formula; space group; method; remark; result
double perovskite Nd₂MgIrO₆; -; HSE06; 4f levels left out; computed direct band gap 1.53 eV
BaZnSnF₆; P3, no. 143; HSE06; -; "computed direct band gap 5.76 eV; computed E_gap with SO coupling 5.41 eV; computed lowest direct bandgap including spin-orbit interaction 5.73 eV"